Within SCAN, Zr5ScGaTe2 in Amm2 (remark: doubtful: it includes the strain energy of another functional's geometry) is found to have an energy of mixing from Sc6GaTe2 and Zr6GaTe2 in the P-62m structure of -21.98 meV/atom.